Simulation summary

Formula; Space group; Case; Method; Remark; Result
rupture of the Si–N linkage of SiF₃–N(SiH₃)₂ (a molecular model of silicon nitride) by HF and H₃O⁺ acting together in water; -; 3 further explicit waters, etchant at 1 mol/L, its parts already together, associative path; ωB97M-V/C-PCM//B3LYP-D4; "this method missed its lab check; the change with temperature is unreliable; ωB97M-V's Si-N barriers are far below those from measured etch rates"; base-10 logarithm of the per-bond Eyring rate in s⁻¹ at 80 °C and a pre-associated etchant concentration of 1 mol L⁻¹ 1.9
hydrogenated amorphous silicon carbon nitride (SiCN:H) with 39 at.% H (model composition Si₃₆N₂₂C₂₈H₅₄); -; reaction Si-H + HF → Si-F + H2 of one molecule with one Si-H bond, at one 1.49 Å bond picked for a low transition state, with the attacked Si bonded to 1 H, 2 N and 1 C, and the leaving H to 1 Si, at the transition state; r2SCAN+rVV10; "the glass is a bond-switching model; other bonds change too; the highest of 2 saddles"; "QTAIM charge of the attacked Si center 2.83 e; Bader charge of the leaving hydrogen -0.01 e; net Bader charge on the reacting molecule's F -0.87 e; net Bader charge on the transferring H 0.01 e"
the gas-phase dissociation ScCl2⁻ → ScCl⁻ + Cl; -; -; ωB97M-V//ωB97X-D3(BJ); not checked against measurements; ΔE_diss(0 K) 5.44 eV
atomic N adsorbed on hydroxylated wurtzite ZnO(10-10), with 3.0 terminal OH, 3.0 bridging OH and 3.0 H2O per nm²; -; coverage 0.75 per nm²; r2SCAN+rVV10; "not checked against measurements; at best metastable, as a reacted form is lower in r2SCAN+rVV10; a bond of the surface opens"; "adsorbate binding energy Eb (more negative = stronger binding) -0.96 eV; ΔE_ads relative to ½ N₂(g) 3.83 eV"
Y₂Au₂Sn; P4₂/mnm, tetragonal; r2SCAN structure; r2SCAN + spin-orbit coupling; -; "ρλ along the a axis at constant λ 44.2 ×10⁻¹⁶ Ω m²; c-axis ρ₀λ figure of merit in the constant-mean-free-path approximation 18.4 ×10⁻¹⁶ Ω m²; resistivity-mean free path product ρλ in the constant-λ approximation (from the orientationally averaged conductivity) 30.2 ×10⁻¹⁶ Ω m²"
isolated neutral S–Co diatomic system; -; lowest electronic state found, spin-unrestricted; scalar-relativistic r2SCAN; spin-contaminated, so the true ground state's may differ; number of spin-up minus spin-down electrons with the atoms 0.35 Å apart 1
an O vacancy holding one H in amorphous Ga2O3; -; charge +1, with H bonded to Ga at 1.56 Å, Ga at 1.92 Å, and 2.17 Å from the nearest O; DFT (r2SCAN); "a learned potential made the glass; this method's wavenumbers just missed their lab check"; "highest H vibrational frequency in the harmonic approximation 1987 1/cm; Bader charge of the hydrogen atom -0.46 e"
monolayer MoS2 on a polar monolayer of CuInP2Se6; -; 2×2 on 1×1 cells, the polar layer strained to fit, the polar layer's dipole away from MoS2, which lies on its side without the Cu; HSE06 on r2SCAN+rVV10 geometries; not checked against measurements; calculated energy band gap 2.14 eV
α-quartz SiO₂; -; P at the Si position neighboring the H interstitial, charge +1, spin 1/2, about C1 symmetry, nucleus: O with 2 Si at 1.61 to 1.63 Å, 2.85 Å from the atom with the most spin; DD-PBE0 on HSE06 geometries; this charge is never the stable one; "isotropic hyperfine interaction with the oxygen-17 nucleus -5.25 MHz; anisotropic ¹⁷O hyperfine coupling constant b (A∥ = a + 2b) -1.98 MHz; oxygen-17 quadrupole coupling constant (QCC) -5.26 MHz; local spin population from Voronoi analysis 0.017 electrons"
MFM capacitor at V = 0 (film: Pca21 Hf₀.₅Zr₀.₅O₂ (001), both electrodes: Mo (110)); -; 8 cation planes thick, ordered alloy, bcc Mo strained to fit the film, abrupt single-domain model, polarization counted from cubic fluorite, with Al in place of all the outermost cations and 1/2 O removed for each outermost cation at its top interface, polarized away from the top interface; PBEsol on r2SCAN+rVV10 geometries; not checked against measurements; electric field across the film thickness (negative when opposing the polarisation) -6.8 MV/cm
gas-phase reaction BH2(NH2) → BH + NH3; -; -; CCSD(T)//PBE0-D3(BJ); "not checked against measurements; the saddle lies below the separated products"; ΔH‡_298K for a single step 452.8 kJ mol⁻¹
clean GaAs(001)-c(4×4)β; -; reaction Si2H6(g) → SiH3* + SiH3* (dissociative adsorption) at the two atoms of one dimer (bare As and bare As), the dimer is the middle one of its block, 1.28 nm² cell; r2SCAN+rVV10; other bonds change too; "Si–As bond distance in the final state (FS) for the shorter of the two new bonds 2.37 Å; bond length d_Si–As in the reaction product (longer of two new bonds) 2.42 Å"